Simulation summary

| Compound | Space group | System | Method | Remark | Result | measured |
|---|---|---|---|---|---|---|
| GaAl2 | C2/c | - | DFT (PBEsol) | doubtful: the k-mesh, or the interpolation on it, may be too coarse | length of lattice vector a 4.996 Å; b-axis length 8.691 Å; c-axis length 4.881 Å; average distance from each atom to its closest neighbor 2.823 Å; β angle of the conventional unit cell 109.1 °; minimum distance from Al to its nearest neighbors 2.819 Å | - |
| Al4PAs2Sb | Pm | - | PBE+D3 | - | volume per atom 23.9 Å³/atom | - |
| LiInS2 | P3m1 | - | HSE03 | - | computed energy band gap 1.53 eV | LiInS2 (Pna21): band gap = 3.6 eV |
| Sc2AlGaO6 | R3 | +1.2% biaxial strain in the (0001) plane | PET-OMAD-S (machine-learned potential) | - | strain energy per atom 3.883 meV atom⁻¹; direction-averaged in-plane stress σ_ip (positive for tension) 4.952 GPa | - |
| Sb2PCl2I | - | atomically thin sheet | HSE06 hybrid DFT | - | computed E_g (direct) 1.652 eV | - |
| In3GaTeSe3 | P3m1 | -1% uniaxial strain along [0001] | PBE+D3(BJ) | doubtful: the gap is so narrow that the bands may be inverted | electron effective mass m* 0.06 mₑ | - |
| NaEuHf2F11 | I4/m | - | PBE+U | - | volume per atom 13.0 Å³/atom | - |
| K4PtPdC4 | P-3m1 | - | PET-OMat-S (machine-learned potential) | - | lowest zone-center optical phonon frequency (negative if imaginary) 40.38 cm^-1 | - |
| Ruddlesden-Popper Sr3Mn2O7 | - | - | r2SCAN meta-GGA | - | computed energy band gap 0.00 eV | - |
| MgInAlO4 | R3m | - | SevenNet-l3i5 (machine-learned potential) | - | Voigt–Reuss–Hill shear modulus 61.44 GPa; aggregate Young's modulus Y (VRH) 162.3 GPa; elastic stiffness coefficient c11 228.9 GPa; elastic stiffness coefficient c12 116.3 GPa; elastic stiffness coefficient c13 105.0 GPa; elastic stiffness coefficient c33 248.2 GPa | - |
| Na2Li2OSe | R3m | at 6 GPa | HSE06@PBE | - | computed energy band gap 2.92 eV | - |
| MgZnS2 | R-3m | - | vdW-DF-C09 | - | volume per atom 16.9 Å³/atom | - |